TiGeSi in Fdd2 / DFT-PBEsol / ΔHf: -0.58 eV per atom
Zr2TiSnS8 in C2/m, neutral Sn-on-S antisite (next to 1 Sn and 2 Zr), 24-atom cell / r²SCAN0 (remark: doubtful) / cell spin magnetic moment: 0.500 μ_B / maximum spin magnetic moment on a single atom: 0.806 μ_B
Ni2In3, (0001) film, about 10 Å thick, with Al for the outermost In / DFT-PBEsol / vacuum work function: 4.37 eV
Hf2Zr3MoN6 in Pm, O(i)^0 center, 24-atom cell / DFT-PBE / average DOS within approximately ±0.4 eV of the Fermi level: 0.293 states/eV per atom
WVS3Se in P3m1 / PBE+D3(BJ) / cell parameter a: 3.177 Å / cell length c: 12.11 Å
β-cristobalite silica in I-42d, Ga(Si) center, under +1% of biaxial strain in the (001) plane, 1 in 8 / PBEsol+D3 / cell spin magnetic moment: 1 μ_B / maximum spin magnetic moment on a single atom: 0.146 μ_B
PdTaNbSe6 in Cm, Sb(Se) center (site 1 of 6), 1 in 30 / rVV10 / substitution energy: 1.41 eV
Ru3Ni in P-6m2, Fe substituting for Ni, under +1% of biaxial strain in the (0001) plane, 1 in 9 / DFT-PBE / cell parameter a: 2.724 Å / cell length c: 8.345 Å / average distance from the dopant site to its 12 nearest neighbors: 2.662 Å / lattice volume change on a per-atom basis: 0.139 %
SnSi3 in P3m1, Ga(Sn) center, 1 in 9 / DFT-r2SCAN (remark: doubtful: two programs disagree under PBEsol) / average distance from the dopant site to its 4 nearest neighbors: 2.396 Å
In4NP2As in R3m, (11-20) surface, 10.2 Å film / DFT-PBE / electron affinity χ: 4.58 eV
MoSiC2 in P63mc, Ta substituting for Mo, 25% Ta / DFT-PBE / cell parameter a: 3.137 Å / cell length c: 11.17 Å / average distance from the dopant site to its 4 nearest neighbors: 2.076 Å / lattice volume change on a per-atom basis: 1.442 %
tantalum pentoxide in Pbam, W(Ta) center, 1 in 8 / DFT-PBEsol / cell parameter a: 5.693 Å / unit cell dimension b: 11.94 Å / cell length c: 3.577 Å / average distance from the dopant site to its 5 nearest neighbors: 1.882 Å / lattice volume change on a per-atom basis: -0.147 %
magnesium oxide, (1 1 0)-oriented surface, 13.5 Å film / PBEsol+D3(BJ) / ionization potential: 4.71 eV [measured: MgO (Fm-3m): ionisation energy 6.7 eV (MIES)]
Re2AlB2 in Cmmm, V(Al)^0 center, 25-atom cell, from the pure elements / PET-OMAD-S (machine-learned potential) / ΔEf: 1.30 eV
Pt3SSe5 in Cm, Sb(Se) center (site 5 of 5), 1 in 15 / PET-OMAD-S (machine-learned potential) (remark: doubtful: it includes the strain energy of another functional's geometry) / substitution energy: -0.15 eV
vacancy-ordered double perovskite rubidium hexachlorotitanate, (1 1 1)-oriented surface, 5.9 Å film / WC / calculated band gap: 2.27 eV